First-principles data

PET-OMAD-S+D3(BJ) (machine-learned potential) run on Sc2InN3 (Immm), -3% uniaxial strain along [010] finished: volume = 11 Å³ per atom
DFT-LDA run on monoclinic ordered Mg₀.₅Zn₀.₅O (C2/m), uniaxially strained by -3.6% along [100], zero transverse strain (remark: doubtful) finished: hole mass (harmonic mean over directions) = 0.927 m_e
DFT-LDA run on rhombohedral indium gallium selenide (InGaSe₃) (R32) (remark: doubtful) finished: density of states within about 0.2 eV of the Fermi level = 0.032 states/eV per atom
PBE+D2 run on tetragonal magnesium cadmium zinc sulfide (Mg₂CdZnS₄) (P4mm) finished: formation energy = -1.0 eV per atom
SevenNet-0 (machine-learned potential) run on NaZnHF2 (Pmmm) finished: volume = 11 Å³ per atom
GGA-PBE run on monoclinic manganese iron boride (MnFeB₂) (P2₁/m), +1% biaxial strain parallel to (001), zero out-of-plane strain finished: density of states within about 0.2 eV of the Fermi level = 0.468 states/eV per atom, spin polarisation near the Fermi level = -53.55 %, largest spin moment on one atom = 1.851 μB
r²SCAN run on hexagonal CO₂ (P6₂22), pressurized to 12 GPa finished: computed smallest direct gap = 7.508 eV
DFT-LDA run on wurtzite AlN (P6₃mc), under biaxial strain of -1.6% in the (0001) plane finished: energy relative to the unstrained cell = 8.587 meV/atom, mean in-plane stress, positive in tension = -8.085 GPa